DFT results

- ordered InP$_{0.4}$Sb$_{0.6}$ [#44]: PET-MAD-S 1.6 (machine-learned potential) VRH shear modulus G 23.71 GPa, E$_{Hill}$ 61.42 GPa, ν$_H$ 0.295, empirically estimated Vickers hardness 3.581 GPa, polycrystalline P-wave velocity 3.893 km s⁻¹, S-wave velocity of the polycrystalline material 2.099 km s⁻¹
- alpha-tellurium dioxide, (110) in-plane biaxial strain of -3%: r2SCAN strain-induced change in total energy 11.98 meV atom⁻¹, half-trace of the in-plane stress tensor (compression negative) -4.775 GPa
- VRhZn [#129], (001) in-plane biaxial strain of -1%: optB88-vdW average volume per atom 14 A^3/atom
- In$_6$PSb$_5$ [#21], shear strain of +2.25% between the [100] and [010] directions: HSE06 theoretical energy band gap 0.2 eV
- Fe$_3$Al$_2$Sn [#164]: r2SCAN average volume per atom 14 A^3/atom
- Rb2CaClI3 [Immm]: PBEsol elastic-constant Debye temperature T$_D$ 121.8 K
- HfRh$_2$Al [#225]: optB88-vdW lowest q = 0 optical phonon frequency ν$_{opt}$ (minus sign if imaginary) 152.6 1/cm
- ordered Sr$_{0.5}$Ca$_{0.5}$Bi$_2$O$_4$ [#8]: MACE-MPA-0+D3(BJ) (machine-learned potential) ΔH$_f$ -1.9 eV per atom
- SrPb$_2$Br$_5$Cl [#8]: PBEsol (remark: doubtful) hole conductivity effective mass (directional harmonic mean) 2.443 m_e
- La$_2$GeTiO$_6$ [#148]: MS0 ΔH$_f$ -3.0 eV per atom
- chalcopyrite Ga$_{0.5}$Al$_{0.5}$N, (100) in-plane biaxial strain of +0.8%: MS-B86bl theoretical smallest valence-to-conduction band gap at the same k-point 2.937 eV
- Pb$_3$Zn$_2$Se$_5$ [#160], (0001) in-plane biaxial strain of -1%: rVV10 average volume per atom 28 A^3/atom
- ordered Cd$_{0.25}$Zn$_{0.75}$Se$_{0.25}$Te$_{0.75}$ [#160], at 2 GPa: PBEsol lowest q = 0 optical phonon frequency ν$_{opt}$ (minus sign if imaginary) 27.79 1/cm
- Cu2MgIn2Se5 [Cm]: PBEsol average volume per atom 25 A^3/atom
- NiFeSe$_2$ [#115]: rVV10 (remark: not the ground state) ΔH$_f$ -0.2 eV per atom
- ordered Ba$_{0.5}$Sr$_{0.5}$W$_{0.5}$Mo$_{0.5}$O$_4$ [#82]: PBEsol (remark: without LO-TO splitting) highest optical phonon frequency at Γ 922 1/cm